NpIn3 [Pm-3m] was studied in SevenNet-l3i5 (machine-learned potential), where its volume equals 25.0 Å³/atom. Within optB86b-vdW, W2AlC [P63/mmc] is found to have a calculated band gap of 0.00 eV. Within r2SCAN+SOC, BaCrS2 [P4/nmm] (+3% biaxial strain in the (001) plane) is found to have a density of states within about 0.2 eV of the Fermi level of 0.162 states/eV per atom, a largest spin moment on one atom of 3.657 μB and a largest orbital moment on one atom, in size of 0.021 μB. Within hybrid DFT (HSE06), RuPtAg2Al4 [P4mm] is found to have a volume of 14.9 Å³/atom. Within PET-OMat-S (machine-learned potential), Co₃FeTi₄ [I4/mmm, tetragonal] (I4/mmm ordering, 42% unlike pairs) is found to have an energy relative to the P4/mmm order of 2.097 meV/atom. Within DFT (r2SCAN), LaHfNO2 [Pmma] is found to have a mean electron effective mass of 0.56 m_e. Within HSE06+D3(BJ), C₁₂H₁₈Cd₂Cl₄N₆Se₂ [P-1, triclinic] is found to have a calculated band gap of 3.66 eV. Co₂FeHf₃ [P-3m1, trigonal] was studied in PET-OMat-S (machine-learned potential), where its volume equals 15.7 Å³/atom.